Calculated properties

wurtzite AlN, 180° DW, (10-10) wall plane, V_N at the wall, zigzag IDB*, defect charge +3 e, 1 defect/185 Å² of domain wall by r2SCAN on r2SCAN+rVV10 geometries (remark: not checked against measurements; uncorrected for its images' field, which can attract the wall) => E_bind (defect–wall, positive when attractive) 0.509 eV, abs(ΔE) between the two domains 0.000 eV